Computed values

bare Rh(111) substrate, ordered monolayer of the phosphonic acid C11H26NO3P (R-PO(OH)2 → RPO3H* + ½ H2, R = 11-aminoundecyl), 3.22 molecules/nm², 1 per cell by rev-vdW-DF2 (remark: this kind of calculation missed its lab check; such tilts were far too large) => chain tilt with respect to the substrate normal 53 deg
bare rutile SnO2(110), ordered monolayer of the thiol C11H22S (R-SH → RS* + H*, R = undec-10-enyl, H* on a surface anion), 2.33 molecules/nm², 1 per cell by rev-vdW-DF2 (remark: this kind of calculation missed its lab check; sensitive to the slab's thickness; such tilts were far too large) => chain tilt with respect to the substrate normal 67 deg